Calculated properties

Ca3Pd2Au(110) surface (P4/mmm, #123), 7.4 Å thick film by DFT (PBEsol) => density of states within about 0.2 eV of the Fermi level 0.315 states/eV per atom